DFT results

When an O atom (bonded to 1 In and 2 Ga at 1.83 to 2.09 Å) (the higher in coupling of 2 such) in amorphous In-Ga mixed oxide with a molar In-to-Ga ratio of 1:2 (quenched, defect-free, sample ID 5) is calculated with r2SCAN with semicore states (remark: such values missed their lab check; a learned potential made the glass), the ¹⁷O QCC (C_Q) is 5.35 MHz.

We ran DFT-r2SCAN on an O atom (bonded to 2 Ga and 1 Zn; 2.76 Å from the defect) (the higher in coupling of 2 such) at an O vacancy holding one H (charge -1; as H on metal; the missing O was bonded to 2 Ga and 1 Zn; nearest metals Zn at 1.8 Å, Ga at 1.8 Å, Ga at 2.4 Å, Ga at 3.0 Å and Ga at 3.2 Å) in amorphous Ga-Zn mixed oxide with a molar Ga-to-Zn ratio of 2:1 (remark: such values missed their lab check; a learned potential made the glass; it may ionize in a larger cell; metals trap two of the electrons) and found that its ¹⁷O QCC (C_Q) is 5.39 MHz and its EFG tensor asymmetry is 0.67.

When an O atom (bonded to 2 In, 1 Ga and 1 Zn; 3.97 Å from the defect) at an O vacancy with one H 3.9 Å away (charge -1; as H on metal; the missing O was bonded to 1 In and 2 Ga; the metals nearest to the vacant site are In at 1.4 Å, Ga at 1.7 Å, Zn at 2.2 Å, Ga at 2.8 Å and Zn at 3.6 Å) in amorphous In-Ga-Zn oxide (In:Ga:Zn = 1:2:1) is calculated with DFT-r2SCAN (remark: such values missed their lab check; a learned potential made the glass; metals trap two of the electrons, and in HSE06 such forms are almost never as stable as charge +1), the ¹⁷O QCC (C_Q) is -2.63 MHz and the EFG tensor asymmetry is 0.73.

When an O atom (bonded to 2 Ga and 2 Zn; 2.14 Å from the defect) at interstitial H (charge +1; as a hydroxyl; nearest metals Zn at 2.4 Å, Zn at 2.4 Å, Zn at 2.4 Å, Zn at 2.7 Å and Ga at 2.7 Å) in amorphous Ga-Zn oxide (Ga:Zn = 1:1) is calculated with DFT-r2SCAN (remark: such values missed their lab check; a learned potential made the glass), the ¹⁷O QCC (C_Q) is -3.58 MHz and the EFG tensor asymmetry is 0.81.

When an O atom (bonded to 1 In and 3 Zn; to 1 In and 4 Zn without the defect; 2.58 Å from the defect) at an O vacancy (charge 0; the missing O was bonded to 2 In and 1 Zn; nearest metals Zn at 1.2 Å, In at 1.9 Å, In at 2.1 Å, Zn at 3.2 Å and Zn at 3.4 Å) in amorphous In-Zn mixed oxide with a molar In-to-Zn ratio of 1:3 is calculated with LAK on r2SCAN geometries (remark: such values missed their lab check; a learned potential made the glass), the ¹⁷O QCC (C_Q) is -1.77 MHz.

We ran LAK on r2SCAN geometries on an O atom (bonded to 1 In and 2 Ga; 2.77 Å from the defect) at interstitial H (charge +1; as a hydroxyl; nearest metals Ga at 2.4 Å, In at 2.5 Å, Ga at 2.5 Å, Ga at 2.8 Å and Ga at 3.0 Å) in In-Ga-Zn oxide (amorphous, 2:3:1 metal atomic ratio) (remark: such values missed their lab check; a learned potential made the glass; includes a lasting rearrangement of the glass) and found that its ¹⁷O QCC (C_Q) is 5.03 MHz.

We ran DFT-r2SCAN on an O atom (bonded to 2 Ga and 1 Zn; 3.72 Å from the defect) at interstitial H (charge +1; as a hydroxyl; nearest metals Zn at 2.4 Å, Zn at 2.6 Å, Zn at 2.8 Å, Ga at 2.9 Å and In at 3.0 Å) in In-Ga-Zn oxide (amorphous, 1:1:2 metal atomic ratio) (remark: such values missed their lab check; a learned potential made the glass; includes a lasting rearrangement of the glass) and found that its ¹⁷O QCC (C_Q) is 4.69 MHz and its EFG tensor asymmetry is 0.34.

We ran HSE06 on r2SCAN geometries on an O atom (bonded to 1 Ga and 3 Zn; to 1 Ga and 2 Zn without the defect; 3.48 Å from the defect) at an O vacancy holding one H (charge -1; as H on metal; the missing O was bonded to 3 Ga; nearest metals Ga at 1.5 Å, Ga at 1.9 Å, Ga at 2.0 Å, Zn at 2.5 Å and Zn at 3.4 Å) in amorphous Ga-Zn mixed oxide with a molar Ga-to-Zn ratio of 1:2 (remark: such values missed their lab check; a learned potential made the glass; it may ionize in a larger cell; metals trap two of the electrons, and in HSE06 such forms are almost never as stable as charge +1) and found that its ¹⁷O QCC (C_Q) is 2.73 MHz.

When an O atom (bonded to 1 In and 2 Zn; to 2 In and 2 Zn without the defect; 1.78 Å from the defect) at an O vacancy holding two H (charge +2; as one H on metal and a hydroxyl; the missing O was bonded to 2 In and 1 Zn; nearest metals Zn at 1.9 Å, In at 2.0 Å, In at 2.0 Å, In at 3.2 Å and Zn at 3.9 Å) in amorphous In-Zn mixed oxide with a molar In-to-Zn ratio of 1:2 is calculated with HSE06 on r2SCAN geometries (remark: such values missed their lab check; a learned potential made the glass), the ¹⁷O QCC (C_Q) is 4.68 MHz.

We ran DFT-r2SCAN on an O atom (bonded to 2 In, 1 Ga and 1 Zn; to 1 In, 2 Ga and 1 Zn without the defect; 2.05 Å from the defect) at an O vacancy with one H 6.8 Å away (charge +1; as H on metal; the missing O was bonded to 2 In, 1 Ga and 1 Zn; the metals nearest to the vacant site are Zn at 1.9 Å, In at 1.9 Å, Ga at 2.3 Å, In at 2.5 Å and In at 3.4 Å) in In-Ga-Zn oxide (amorphous, 3:2:1 metal atomic ratio) (remark: such values missed their lab check; a learned potential made the glass; includes a lasting rearrangement of the glass) and found that its ¹⁷O QCC (C_Q) is -1.66 MHz and its EFG tensor asymmetry is 0.88.

When an O atom (bonded to 3 Ga; 3.31 Å from the defect) at an O vacancy (charge +2; the missing O was bonded to 1 In and 1 Ga; nearest metals In at 2.3 Å, Zn at 2.9 Å, Ga at 3.1 Å, In at 3.2 Å and In at 3.3 Å) in InGaZnO4 (amorphous, quench rate = 3 K/ps) is calculated with LAK on r2SCAN geometries (remark: such values missed their lab check; a learned potential made the glass; includes a lasting rearrangement of the glass), the ¹⁷O QCC (C_Q) is 4.09 MHz.

We ran HSE06 on r2SCAN geometries on an O atom (of a hydroxyl; neighbours Zn at 1.96 Å (which has 4 O), Zn at 2.00 Å (4 O), Zn at 2.21 Å (5 O); H at 0.976 Å; 0.98 Å from the defect) at interstitial H (charge -1; as a hydroxyl; nearest metals Zn at 2.3 Å, Zn at 2.5 Å, Zn at 2.5 Å, Zn at 2.5 Å and In at 2.8 Å) in amorphous In-Zn mixed oxide with a molar In-to-Zn ratio of 1:5 (remark: such values missed their lab check; a learned potential made the glass; it may ionize in a larger cell; metals trap two of the electrons, and in HSE06 such forms are almost never as stable as charge +1; includes a lasting rearrangement of the glass) and found that its ¹⁷O QCC (C_Q) is -5.61 MHz and its EFG tensor asymmetry is 0.68.